First-principles data

crystal; system; functional; remark; thermochemical threshold energy at 0 K [eV]
the gas-phase dissociative ionization e⁻ + MoCl5(SMe2) → MoCl5 + Me2S⁺ + 2 e⁻; -; r2SCAN-D4//ωB97X-D3(BJ); not checked against measurements; 9.24
gas-phase dissociative ionization e⁻ + WF6(NHMe2) → WF6 + HNMe2⁺ + 2 e⁻; -; ωB97M-V//ωB97X-D3(BJ); not checked against measurements; 8.88
electron-impact ion-pair formation from gas-phase Si(CF3)4 yielding rearranged Si(CF3)3⁺ and the CF3⁻ anion; -; ωB97M-V//ωB97X-D3(BJ); not checked against measurements; 8.05
Cl⁻ production by DEA to gas-phase CoFCl with CoF as the neutral fragment; -; B2GP-PLYP-D3(BJ)//ωB97X-D3(BJ); "not checked against measurements; a ground state's spin is unsure"; 0.95
process ZrOCl(g) + e⁻ → ZrCl(g) + O⁺(g) + 2e⁻; -; ωB97M-V//ωB97X-D3(BJ); "not checked against measurements; a ground state's spin is unsure"; 21.56
gas-phase dissociative ionization e⁻ + SiMe3(OMe) → SiMe3⁺ + OCH3 + 2 e⁻; -; ωB97M-V//ωB97X-D3(BJ); not checked against measurements; 11.12
gas-phase dissociative ionization e⁻ + ZnH(NHtBu) → ZnH + NHtBu⁺ (rearranged) + 2 e⁻; -; PBE0-D3(BJ)//ωB97X-D3(BJ); not checked against measurements; 8.14
the gas-phase dissociative ionization e⁻ + Rh(Me-amd)(CO)2 → Rh(CO)2 + Me-amd⁺ (rearranged) + 2 e⁻; Me-amd: N,N'-dimethylacetamidinato; ωB97M-V//ωB97X-D3(BJ); not checked against measurements; 11.98